Compound, System, Theory, Remark, Result
hexagonal LaCu₂(0001)/monoclinic Bi₂O₃(010) stack, -, r2SCAN+rVV10, -, shortest interfacial contact distance 2.26 angstrom; dipole-induced potential shift at the interface -0.50 eV
L12-ordered CuAu₃(110)/h-YInO₃(112̄0) stack, -, r2SCAN+rVV10, this method failed a lab check: work of separation, work per unit area to separate the interface into two free surfaces 1.34 J m⁻²
LaAl0.5Sc0.5O3/La0.5Y0.5Al0.5Sc0.5O3 on La0.5Y0.5Al0.5Sc0.5O3(001), -, a dielectric-dependent hybrid with spin–orbit coupling, -, hole barrier from the first layer into the second layer 0.026 eV; theoretical bandgap of the first layer 6.567 eV; theoretical bandgap of the second layer 6.740 eV
a-Hf₀.₈Si₀.₂O₁.₇₁N₀.₁₉/GaN heterojunction, -, dielectric-dependent PBE0, a learned potential made the glass, theoretical dielectric film band gap (E_g) 5.801 eV
cubic NiAl(110)/orthorhombic BaI₂(001) stack, -, r2SCAN+rVV10, -, shortest interfacial contact distance 2.67 angstrom; dipole-induced potential shift at the interface 1.15 eV
Pnma NiSi(001) on Pmc21 ScAlN2(010) [wurtzite (10-10)], -, r2SCAN+rVV10, -, shortest interfacial contact distance 1.78 angstrom; dipole-induced potential shift at the interface 2.50 eV
cubic CoSi(111)/hexagonal MoTe₂(0001) stack, -, r2SCAN+rVV10, -, shortest interfacial contact distance 2.44 angstrom; dipole-induced potential shift at the interface 0.63 eV
Sr(001) deposited on BaO-terminated cubic perovskite-type BaZrO₃(001), -, r2SCAN+rVV10, -, interfacial distance 2.48 angstrom
interface between VP₄ and AlGaAs₂(001), -, r²SCAN, -, interface energy E_int 1.05 J m⁻²
crystalline WYC₂/a-Al₂O₃ interface, -, r²SCAN, a learned potential made the glass; this method failed its lab check, effective work function of the metal on the dielectric 3.778 eV
trigonal ZrS₂(0001)/monoclinic ZnSiO₃(110) stack, -, r2SCAN+rVV10, -, work per unit area to separate the interface into two free surfaces 0.48 J m⁻²; shortest interfacial contact distance 2.10 angstrom; dipole-induced potential shift at the interface -0.20 eV
cubic LaMg(100)/tetragonal MgF₂(110), -, r2SCAN+rVV10 with HSE06 band edges, this method failed a lab check: a barrier's change between two metals on one substrate, electron barrier height 1.76 eV; hole barrier height 7.87 eV
interface between OsO₂ and 4H-SiC(0001̄), -, r2SCAN with HSE06 band edges, this method failed its lab check, electron barrier height 0.68 eV; hole barrier height 2.45 eV
Hf₃Ag/a-Al₂O₃ interface, -, r2SCAN with HSE06 band edges, a learned potential made the glass; doubtful, hole barrier height 4.722 eV
"cubic AlAs(100)/tetragonal ZnGeAs₂(100) stack, fit 3", -, r2SCAN+rVV10, -, shortest interfacial contact distance 2.40 angstrom
Rh(001) deposited on HfO₂(110) (polar orthorhombic hafnia type), -, r2SCAN+rVV10, -, interfacial distance 2.01 angstrom
MoIr on GaN(0001), -, r2SCAN with HSE06 band edges, this method failed its lab check, electron barrier height 1.60 eV; hole barrier height 1.55 eV
I-42d CuInSe2(110) on I-42d CuGaSe2(110), -, r2SCAN+rVV10, -, reversible work per unit area to separate the interface into two free surfaces 1.10 J m⁻²; shortest interfacial contact distance 2.38 angstrom; dipole-induced energy shift at the interface 0.01 eV
Cmcm ZrSi(010) on Ia-3 Mg3P2(100), -, r2SCAN+rVV10, -, shortest interfacial contact distance 2.31 angstrom; dipole-induced potential shift at the interface -0.04 eV
I4/mmm Ba2ZrS4(001) on R-3m KPrS2(0001), -, r2SCAN+rVV10, -, work per unit area to separate the interface into two free surfaces 0.22 J m⁻²; shortest interfacial contact distance 3.11 angstrom; dipole-induced potential shift at the interface 0.94 eV
Pnnm InS(010) on F-43m AlAs(110), -, r2SCAN+rVV10, -, work per unit area to separate the interface into two free surfaces 1.28 J m⁻²; shortest interfacial contact distance 2.23 angstrom; dipole-induced potential shift at the interface 1.11 eV
O as an interstitial at the interface of NiSi(100) on Si(111), 0.65×10¹⁴ per cm², r²SCAN, another sort of site lies lower; the contact is strongly strained; an idealized interface; this method failed its lab check, segregation energy relative to bulk silicon -0.38 eV; dopant energy at the interface relative to that in bulk NiSi -2.65 eV
Mo(100) contact to 1L WS₂, -, r2SCAN+rVV10, -, unrelaxed interfacial cleavage energy 1.874 J m⁻²; interlayer distance 2.147 angstrom; work function Φ of the contact 3.908 eV; vacuum-level shift ΔE_vac upon sheet adsorption 0.565 eV
Pd(001) deposited on monoclinic tungsten trioxide-type WO₃(010), -, r2SCAN+rVV10, this method failed a lab check: a work of adhesion's change between two substrates, reversible work per unit area to separate the interface into two free surfaces 0.74 J m⁻²; W_adh (upper limit 2 × metal surface energy) 0.74 J m⁻²; θ_c 130 degrees